Simulation summary

amorphous SiO2 surface carrying 4.1 × 10¹⁴ OH/cm², band of the Si-O stretch of O bonded to Hf and Si (mixed with the Si-O stretch of OH bonded to Si; the higher in wavenumber of 2 such; one mode per cell) at the reacting site after the step O-H* + O-Hf(C5H5)(NMe2)2* → (O)2Hf(C5H5)(NMe2)* + HNMe2 (earlier: HfCp(NMe2)3 binds at O-H and loses NMe2 as HNMe2), computational cell 1.5 nm² in area; PBEsol (remark: such values missed their lab check in r2SCAN+rVV10; one small patch, and a learned potential made the glass; the product may have lower forms); harmonic wavenumber: 998 cm⁻¹